According to r2SCAN on r2SCAN+rVV10 geometries, a Cl atom (bonded to Ta, and to 2 Mo of the surface; one of 2 alike) of intact adsorbed TaCl5 on Mo(110) with one threefold-site O atom per two top-layer Mo atoms (2×1 periodicity) (coverage 0.89 per nm²) (remark: at best metastable, as a reacted form is lower) has a Bader charge of Cl (ground state) of -0.61 e, a Bader charge of Cl (with the core hole, counting its charge) of -0.05 e, an adsorbate's gain of Bader electrons with the core hole (which overstates the charge transfer) of 0.63 and a range of the initial-state Cl 2p3/2 shifts over the like atoms (highest less lowest) of 0.22 eV.
At the PBE0-D3(BJ)//ωB97X-D3(BJ) level, gaseous MoCl(PMe3)2⁺ (quintet, cation of: chlorobis(trimethylphosphine)molybdenum) shows an electronic energy of the triplet relative to the quintet of 0.45 eV.
At the HSE06 on r2SCAN geometries level, an O atom (bonded to 2 In and 1 Ga; 3.24 Å from the defect) at an O vacancy holding one H (charge -1; as H on metal; the missing O was bonded to 1 Ga and 2 Zn; nearest metals Zn at 1.3 Å, Zn at 1.6 Å, Ga at 1.7 Å, In at 3.1 Å and Zn at 3.5 Å) in InGaZnO4 (amorphous, low density, 5.24 g/cm³) (remark: such values missed their lab check; a learned potential made the glass; metals trap two of the electrons, and in HSE06 such forms are almost never as stable as charge +1) shows a quadrupole coupling C_Q of ¹⁷O of 5.03 MHz.
At the ωB97X-D3(BJ) level, an intermediate complex in the ligand exchange RuOF4 + AlCl3 → RuOClF3 + AlCl2F in the gas phase (singlet, with both the old and the new bonds) shows a Al-F distance (bond that the reaction forms) of 1.72 Å and a Al-F Mayer bond order (bond that the reaction forms) of 0.78.
According to ωB97M-V//r2SCAN+rVV10, the reaction PhPO3H2 → C6H6O3P* + H* (by O-H scission, opening one of the surface's Si-O bonds; PhPO3H2 = phenylphosphonic acid) on methylated a-SiO2 (SiOCH model) with 2.8 Si-CH3 and 1.4 OH per nm² (1.45 nm² cell) (remark: r2SCAN+rVV10 missed its lab check on barriers; a lower path may exist; one patch of a glass that a learned potential made; the slab may have a lower form) has an activation barrier (from the adsorbed state) of 1.72 eV and a transition-state energy (relative to the separated reactants) of 0.26 eV.
At the HSE level, N_O in the Ru(0001)/a-HfO2/Ru(0001) stack (9.3 Å from the electrode's outer plane at interface 1, in the amorphous HfO2, at a site bonded to 3 Hf, 10.5×10¹³ per cm²) (remark: one site in one model; includes a false magnetism of the electrode) shows a charge state at the electrode's Fermi level of -1 e, a number of Bader electrons that the electrode gains from the defect of -0.42, a length of the N atom's shortest bond, to Hf of 1.96 Å and a Bader charge of the N atom of -1.70 e.
At the GGA-PBEsol level, the Σ19 (331)[1-10] symmetric tilt grain boundary in fluorite NiSi2 (remark: not checked against measurements) shows a work of separation of 2.07 J/m².
At the LC-ωPBE-D3(BJ)/SMD//B3LYP-D4 level, aqueous Ge–Ge bond scission in the Ge model cluster Ge(GeH3)3–GeH3 by HF (3 further explicit waters, etchant at 1 mol/L, direct path with no adduct) (remark: this method missed its lab check) shows a Gibbs energy of the reactant complex relative to the separated reactants (25 °C) of 25.6 kJ/mol, a Gibbs energy of the transition state relative to the separated reactants (Ge-F forms, Ge-Ge breaks and 4 H transfers, 25 °C) of 188.6 kJ/mol and a Gibbs energy of the product complex relative to the separated reactants (25 °C) of 49.0 kJ/mol.
At the HSE06 ΔSCF on r2SCAN geometries level, an In atom (neighbours O at 2.14, 2.15, 2.20, 2.25 and 2.26 Å; H at 1.78 Å; nearest metal Zn at 3.00 Å; 1.78 Å from the defect) at interstitial H (charge -1; as H on metal; nearest metals In at 1.8 Å, Ga at 2.2 Å, Zn at 2.3 Å, In at 3.1 Å and In at 3.3 Å) in amorphous In-Ga-Zn oxide (In:Ga:Zn = 3:1:2) (remark: not checked against measurements; a learned potential made the glass; usually not the lowest form at this charge; without the cell's charged background, about 0.2 eV higher per unit of positive charge) shows a core-level In 3d binding-energy shift (relative to its element's mean in the defect-free film) of -0.50 eV.
According to PBE0-D3(BJ)//ωB97X-D3(BJ), the gas-phase DEA reaction BCl3(PH3) + e⁻ → BCl2(PH3) + Cl⁻ (remark: not checked against measurements) has a thermochemical threshold energy at 0 K of 0.80 eV.
According to HSE06 ΔSCF on r2SCAN geometries, an In atom (neighbours O at 2.08, 2.11, 2.11, 2.14 and 2.34 Å; nearest metal In at 3.30 Å; 2.76 Å from the defect) at interstitial H (charge +1; as a hydroxyl; nearest metals Ga at 2.4 Å, In at 2.7 Å, In at 2.8 Å, Ga at 2.9 Å and Zn at 3.0 Å) in amorphous In-Ga-Zn oxide (In:Ga:Zn = 2:1:1) (remark: not checked against measurements; a learned potential made the glass; without the cell's charged background, about 0.2 eV higher per unit of positive charge) has a core-level In 3d binding-energy shift (relative to its element's mean in the defect-free film) of 0.01 eV.
According to transition-state theory on rev-vdW-DF2//r2SCAN+rVV10, the reaction Ru(dmbd)(CO)3 → Ru(dmbd)(CO)2* + CO (Ru(dmbd)(CO)3 = tricarbonyl(2,3-dimethylbutadiene)ruthenium) on a-Si3N4 with 4.3 NH2/nm² and 4.3 NH/nm² (1.16 nm² cell, gas at 10 Pa) (remark: this method missed its lab check on sticking probabilities; its edge-sharing tetrahedra may be unusually reactive; one patch of a glass that a learned potential made; the slab has a lower form) has a Arrhenius activation energy of the reaction from the adsorbed state (250 °C) of 1.68 eV, a log10 of the rate constant of the reaction from the adsorbed state in s⁻¹ (250 °C) of -2.5, a log10 of the reverse rate constant in s⁻¹ (250 °C) of 4.6 and a log10 of the reaction probability per collision (250 °C) of -15.0.